1. NiCu5 in Cmmm, under 2.5 GPa: r²SCAN electronic density of states near the Fermi level (within about 0.2 eV) 0.358 states/eV per atom
2. B2 MnPd, -3% biaxial strain parallel to (111), zero out-of-plane strain: WC (remark: not the ground state) electronic density of states near the Fermi level (within about 0.2 eV) 0.618 states/eV per atom, DOS spin polarization near EF -57.86 %, max. atomic spin moment ms 3.694 Bohr magnetons, energy difference ΔE with respect to the unstrained lattice 34.52 meV/atom, mean in-plane stress σ∥ (positive = tensile) -13.26 GPa; vs expt.: unstrained MnPd (P4/mmm): ordered moment = 4.4 μB (for Mn, neutron diffraction)
3. CdO in Pm-3m, under 12 GPa: GGA-PBEsol electronic density of states near the Fermi level (within about 0.2 eV) 0.236 states/eV per atom, average electron speed at the Fermi level 1.655 10⁵ m/s
4. Mg3YLu2Pd2Au in Amm2: HSE electronic density of states near the Fermi level (within about 0.2 eV) 0.582 states/eV per atom
5. FePtAl2 in P4/mmm: r²SCAN electronic density of states near the Fermi level (within about 0.2 eV) 0.205 states/eV per atom, average electron speed at the Fermi level 6.153 10⁵ m/s, GH 100.6 GPa, E_Hill 259.2 GPa, elastic stiffness constant C11 280.1 GPa, elastic stiffness constant C12 179.0 GPa
6. Co2NiAl in P4/mmm: HSE electronic density of states near the Fermi level (within about 0.2 eV) 0.268 states/eV per atom, DOS spin polarization near EF 10.15 %, max. atomic spin moment ms 1.979 Bohr magnetons
7. YLuPt2In4 in Amm2: HSE electronic density of states near the Fermi level (within about 0.2 eV) 0.282 states/eV per atom
8. Bi-IV: HSEsol electronic density of states near the Fermi level (within about 0.2 eV) 0.454 states/eV per atom
9. Sc5Ag4Cd in P4/mmm: r2SCAN+SOC (remark: doubtful: the average over energy may be far from the value at the Fermi level itself, and can even change the other way) electronic density of states near the Fermi level (within about 0.2 eV) 0.757 states/eV per atom
10. Ti4C3O in R-3m: LDA electronic density of states near the Fermi level (within about 0.2 eV) 0.372 states/eV per atom
11. KTmO2 in R-3m: OFR2 electronic density of states near the Fermi level (within about 0.2 eV) 1.682 states/eV per atom, average electron speed at the Fermi level 0.325 10⁵ m/s, DOS spin polarization near EF -100 %, max. atomic spin moment ms 1.804 Bohr magnetons
12. Co3Si in P6_3/mmc, uniaxial [1-100] strain of -1.5%: LDA electronic density of states near the Fermi level (within about 0.2 eV) 1.099 states/eV per atom
13. Ta4IrZn3 in Pmmm, same cell size and shape as Hf4IrZn3: LDA electronic density of states near the Fermi level (within about 0.2 eV) 1.022 states/eV per atom
14. BiVCl6 in R-3, uniaxial [0001] strain of -1%: GGA-PBEsol electronic density of states near the Fermi level (within about 0.2 eV) 0.685 states/eV per atom, DOS spin polarization near EF 100 %, max. atomic spin moment ms 1.805 Bohr magnetons, energy difference ΔE with respect to the unstrained lattice 0.302 meV/atom, σ (uniaxial, tension positive) -0.387 GPa
15. fluorite-type PtSn2 in Fm-3m, +4.5% [110]/[001] shear strain: BEEF-vdW electronic density of states near the Fermi level (within about 0.2 eV) 0.389 states/eV per atom, average electron speed at the Fermi level 8.644 10⁵ m/s, energy difference ΔE with respect to the unstrained lattice 3.874 meV/atom, shear stress τ 1.051 GPa
16. Yb2AgAuIn4 in Amm2, uniaxial [010] strain of -1.5%: rMS-RPBEl (remark: doubtful) electronic density of states near the Fermi level (within about 0.2 eV) 0.319 states/eV per atom
17. Al5N3PSb in R3m, same cell size and shape as Al5N3PAs: OFR2 electronic density of states near the Fermi level (within about 0.2 eV) 0.170 states/eV per atom
18. Ta2Ni in I4/mmm, same cell size and shape as Ta2Pt: revTPSS electronic density of states near the Fermi level (within about 0.2 eV) 1.055 states/eV per atom, average electron speed at the Fermi level 3.625 10⁵ m/s
19. Mn3Al in P4/mmm: r2SCAN-L electronic density of states near the Fermi level (within about 0.2 eV) 1.075 states/eV per atom, average electron speed at the Fermi level 2.057 10⁵ m/s
20. LiS in F-43m: WC electronic density of states near the Fermi level (within about 0.2 eV) 1.463 states/eV per atom, average electron speed at the Fermi level 2.754 10⁵ m/s
21. FePt6Ni in P4/mmm, (001) biaxial strain, ε = +2%: SCAN+rVV10 electronic density of states near the Fermi level (within about 0.2 eV) 0.849 states/eV per atom, DOS spin polarization near EF -12.34 %, max. atomic spin moment ms 3.513 Bohr magnetons
22. L12 TiPd3 in Pm-3m, -2.4% uniaxial strain along [111]: LDA electronic density of states near the Fermi level (within about 0.2 eV) 0.541 states/eV per atom, average electron speed at the Fermi level 2.188 10⁵ m/s, energy difference ΔE with respect to the unstrained lattice 8.803 meV/atom, σ (uniaxial, tension positive) -8.555 GPa
23. Zr2SnC in P6_3/mmc, same cell size and shape as Zr2GeC: r²SCAN (remark: doubtful) electronic density of states near the Fermi level (within about 0.2 eV) 0.308 states/eV per atom, GH 108.2 GPa, ν (Hill average) 0.274, isotropic aggregate VP 6.657 km/s, polycrystalline transverse sound velocity 3.713 km/s, Debye temperature from elastic constants 482.9 K
24. Ta4Ru2CoCu in Amm2: r²SCAN electronic density of states near the Fermi level (within about 0.2 eV) 0.566 states/eV per atom, DOS spin polarization near EF 14.25 %, max. atomic spin moment ms 1.709 Bohr magnetons
25. Co4PtCu in P-6: r²SCAN electronic density of states near the Fermi level (within about 0.2 eV) 0.705 states/eV per atom, DOS spin polarization near EF -59.34 %, GH 72.65 GPa, E_Hill 195.6 GPa, elastic stiffness constant C11 309.5 GPa, elastic stiffness constant C12 207.5 GPa
26. SnMoGe2 in Pmc2_1: GGA-PBEsol electronic density of states near the Fermi level (within about 0.2 eV) 0.291 states/eV per atom
27. Cu2Te in P4/nmm: r2SCAN+D3(BJ) electronic density of states near the Fermi level (within about 0.2 eV) 0.227 states/eV per atom, ΔE (vs. C2/m phase) 83.86 meV/atom
28. NbV3 in P4/nmm, same cell size and shape as HfV3: GGA-PBEsol electronic density of states near the Fermi level (within about 0.2 eV) 1.642 states/eV per atom, elastic stiffness constant C11 191.9 GPa, elastic stiffness constant C12 125.3 GPa, elastic stiffness constant C13 156.4 GPa, elastic stiffness constant C33 94.52 GPa, elastic stiffness constant C44 -2.27 GPa
29. Hf2NbAl in Cmcm, uniaxial [001] strain of -2%: r2SCAN+SOC electronic density of states near the Fermi level (within about 0.2 eV) 0.774 states/eV per atom
30. Ba2PtO2F2 in I4/mmm: LDA electronic density of states near the Fermi level (within about 0.2 eV) 0.474 states/eV per atom
31. Pt4NiHg in P4/mmm: LDA electronic density of states near the Fermi level (within about 0.2 eV) 1.075 states/eV per atom, GH 58.85 GPa, E_Hill 163.8 GPa, elastic stiffness constant C11 362.5 GPa, elastic stiffness constant C12 183.0 GPa, elastic stiffness constant C13 221.0 GPa
32. Co2AuSn in P4/mmm, (100) biaxial strain, ε = -1%: LDA electronic density of states near the Fermi level (within about 0.2 eV) 0.917 states/eV per atom, average electron speed at the Fermi level 1.971 10⁵ m/s, DOS spin polarization near EF -53.26 %, max. atomic spin moment ms 0.577 Bohr magnetons, energy difference ΔE with respect to the unstrained lattice 2.901 meV/atom, mean in-plane stress σ∥ (positive = tensile) -3.352 GPa